Simulation summary

| Compound | System | Functional | Remark | Quadrupole coupling C_Q of ¹⁷O [MHz] |
|---|---|---|---|---|
| underdense amorphous InGaZnO4 of density 5.24 g/cm³ | O atom (bonded to 1 In, 1 Ga and 1 Zn; 2.97 Å from the defect) at an O vacancy holding one H (charge +1; as H on metal; the missing O was bonded to 1 In and 2 Zn; nearest metals In at 1.9 Å, Zn at 2.2 Å, Zn at 2.3 Å, Zn at 3.3 Å and In at 4.1 Å) | LAK on r²SCAN geometries | such values missed their lab check; a learned potential made the glass; includes a lasting rearrangement of the glass | -4.75 |